Calculated properties

Sr2MgWO6 (I4/m, no. 87), -3% biaxial strain in the (001) plane
functional: PBEsol
remark: doubtful
directionally averaged hole effective mass (harmonic mean): 9.151 mₑ

NaCu3O2 (R-3m, no. 166)
functional: PBE
volume: 15 Å³ per atom

Pt4Ni4Ge3Si5 (Pm, no. 6), +3.6% uniaxial strain along [010], other dimensions held
functional: PBEsol
DOS near EF (about ±0.4 eV): 0.298 states/eV per atom
energy relative to the unstrained structure: 12.13 meV/atom
σ (uniaxial, tension positive): 7.666 GPa

orthorhombic ZnGeN2 (Pna21, no. 33)
functional: r2SCAN
E_f: -0.3 eV/atom